Simulation summary

ThOSe (thorium oxyselenide) (space group #129) by SevenNet-l3i5 (machine-learned potential) -> Voigt–Reuss–Hill shear modulus 47.20 GPa, Young's modulus (Voigt–Reuss–Hill average) 124.4 GPa, elastic constant C$_{11}$ 203.0 GPa, elastic constant C$_{12}$ 100.3 GPa, elastic constant C$_{13}$ 85.18 GPa, elastic constant C$_{33}$ 120.7 GPa
Ti2VCN2 (space group C2/m), C2/m order by PET-MAD-S 1.6 (machine-learned potential) -> Voigt–Reuss–Hill shear modulus 155.9 GPa, Young's modulus (Voigt–Reuss–Hill average) 392.2 GPa, highest Γ-point phonon frequency of the simulation cell 654.3 cm^-1, relative energy E$_{rel}$ (reference: Immm ordering) -12.18 meV per atom, Poisson's ratio (Hill) 0.258, longitudinal acoustic velocity (polycrystalline average) 9.339 km/s
Mg3Zn3S5Se (space group P3m1) by PET-OMat-S (machine-learned potential) -> Voigt–Reuss–Hill shear modulus 23.40 GPa, Young's modulus (Voigt–Reuss–Hill average) 61.96 GPa, elastic constant C$_{11}$ 93.08 GPa, elastic constant C$_{12}$ 45.46 GPa, elastic constant C$_{13}$ 36.00 GPa, elastic constant C$_{33}$ 106.6 GPa
cubic rubidium lead bromide by DFT (PBE) -> Voigt–Reuss–Hill shear modulus 7.47 GPa, Young's modulus (Voigt–Reuss–Hill average) 19.78 GPa, elastic constant C$_{11}$ 43.67 GPa, elastic constant C$_{12}$ 6.30 GPa, elastic constant C$_{44}$ 3.59 GPa
ZnEuS$_2$ (space group #166) by MACE-MPA-0 (machine-learned potential) -> Voigt–Reuss–Hill shear modulus 15.17 GPa, Young's modulus (Voigt–Reuss–Hill average) 42.21 GPa, elastic constant C$_{11}$ 89.67 GPa, elastic constant C$_{12}$ 59.15 GPa, elastic constant C$_{13}$ 45.33 GPa, elastic constant C$_{33}$ 103.8 GPa
ordered GaP$_{0.75}$Sb$_{0.25}$ (space group #38), on the lattice of In4P3Sb by SevenNet-l3i5 (machine-learned potential) -> Voigt–Reuss–Hill shear modulus 25.41 GPa, Young's modulus (Voigt–Reuss–Hill average) 44.68 GPa, Poisson's ratio (Hill) -0.121, longitudinal acoustic velocity (polycrystalline average) 3.599 km/s, polycrystalline shear wave velocity 2.679 km/s, Debye temperature from elastic constants 279.4 K
VWN$_2$ (space group #51) by PET-OMat-S (machine-learned potential) -> Voigt–Reuss–Hill shear modulus 229.7 GPa, Young's modulus (Voigt–Reuss–Hill average) 562.2 GPa, Poisson's ratio (Hill) 0.224, longitudinal acoustic velocity (polycrystalline average) 7.514 km/s, polycrystalline shear wave velocity 4.481 km/s, Debye temperature from elastic constants 696.3 K
ordered Ga$_{1.5}$Al$_{1.5}$PN$_2$ (space group #8) by PET-OMat-S (machine-learned potential) -> Voigt–Reuss–Hill shear modulus 82.32 GPa, Young's modulus (Voigt–Reuss–Hill average) 204.7 GPa, Poisson's ratio (Hill) 0.243, empirical-model Hv 12.43 GPa, longitudinal acoustic velocity (polycrystalline average) 7.694 km/s, polycrystalline shear wave velocity 4.481 km/s
ordered Mg$_{0.5}$CdHg$_{0.5}$CuO$_3$ (space group #8) by SevenNet-l3i5 (machine-learned potential) -> Voigt–Reuss–Hill shear modulus 17.54 GPa, Young's modulus (Voigt–Reuss–Hill average) 49.55 GPa, Poisson's ratio (Hill) 0.412, longitudinal acoustic velocity (polycrystalline average) 4.270 km/s, polycrystalline shear wave velocity 1.650 km/s, Debye temperature from elastic constants 228.7 K
cubic lithium antimonide by PET-OMat-S (machine-learned potential) -> Voigt–Reuss–Hill shear modulus 23.44 GPa, Young's modulus (Voigt–Reuss–Hill average) 56.38 GPa, elastic constant C$_{11}$ 43.03 GPa, elastic constant C$_{12}$ 25.92 GPa, elastic constant C$_{44}$ 44.72 GPa
ordered Cd$_{0.5}$Zn$_{0.5}$Mn$_2$O$_4$ (space group #22) by MACE-MPA-0 (machine-learned potential) (remark: doubtful) -> Voigt–Reuss–Hill shear modulus 45.29 GPa, Young's modulus (Voigt–Reuss–Hill average) 121.3 GPa, Poisson's ratio (Hill) 0.339, longitudinal acoustic velocity (polycrystalline average) 6.007 km/s, polycrystalline shear wave velocity 2.966 km/s, Debye temperature from elastic constants 431.7 K
ordered AlP$_{0.5}$As$_{0.5}$ (space group #156) by PET-OMAD-S+D3(BJ) (machine-learned potential) -> Voigt–Reuss–Hill shear modulus 37.71 GPa, Young's modulus (Voigt–Reuss–Hill average) 98.23 GPa, elastic constant C$_{11}$ 139.8 GPa, elastic constant C$_{12}$ 66.22 GPa, elastic constant C$_{13}$ 44.06 GPa, elastic constant C$_{33}$ 158.1 GPa
Zr$_4$C$_3$N (space group #221) by MACE-MPA-0 (machine-learned potential) -> Voigt–Reuss–Hill shear modulus 189.7 GPa, Young's modulus (Voigt–Reuss–Hill average) 460.9 GPa, elastic constant C$_{11}$ 536.5 GPa, elastic constant C$_{12}$ 135.6 GPa, elastic constant C$_{44}$ 182.9 GPa
rhombohedral copper scandium oxide by DFT (r2SCAN) -> Voigt–Reuss–Hill shear modulus 49.34 GPa, Young's modulus (Voigt–Reuss–Hill average) 133.4 GPa, elastic constant C$_{11}$ 224.4 GPa, elastic constant C$_{12}$ 72.45 GPa, elastic constant C$_{13}$ 105.8 GPa
PbSiC$_2$ (space group #122) by DFT (PBE) -> Voigt–Reuss–Hill shear modulus 108.2 GPa, Young's modulus (Voigt–Reuss–Hill average) 259.2 GPa, elastic constant C$_{11}$ 244.8 GPa, elastic constant C$_{12}$ 85.19 GPa, elastic constant C$_{13}$ 97.30 GPa
Al2SeS (space group P-3m1) by PBE+D3(BJ) -> Voigt–Reuss–Hill shear modulus 19.58 GPa, Young's modulus (Voigt–Reuss–Hill average) 48.94 GPa, elastic constant C$_{11}$ 101.4 GPa, elastic constant C$_{12}$ 26.95 GPa, elastic constant C$_{13}$ 9.76 GPa